DFT results

crystal	case	theory	remark	additional thermal resistivity at 300 K [m K/kW]
β-N4Si3	Cd_Si center, direction-averaged, q = -2, n_def = 1e20 cm⁻³, carrier-phonon scattering not included	HSE06 (partly with r2SCAN force constants) + T-matrix and Boltzmann transport	the same calculation in r2SCAN missed its lab check on dopants that give free carriers; the defect's scattering is probably a little low; this method makes the pure crystal's conductivity far too high	14